{"formula": "amorphous In-Ga-Zn oxide (In:Ga:Zn = 3:1:2)", "case": "O atom (bonded to 1 In and 2 Ga; to 1 In and 3 Ga without the defect; 2.18 Å from the defect) at an O vacancy holding two H (charge 0; as two H on metals; the missing O was bonded to 2 In and 1 Ga; nearest metals In at 1.8 Å, Ga at 2.1 Å, In at 2.4 Å, Ga at 3.1 Å and Zn at 3.4 Å)", "xc": "DFT (r2SCAN)", "remark": "such values missed their lab check; a learned potential made the glass; includes a lasting rearrangement of the glass", "¹⁷O NMR quadrupolar coupling parameter C_Q [MHz]": 2.74, "asymmetry parameter η of the electric field gradient tensor": 0.35}